Q: What does r2SCANh give for Al6Si5 (#167)?
A: The computed band-gap energy is 1.16 eV.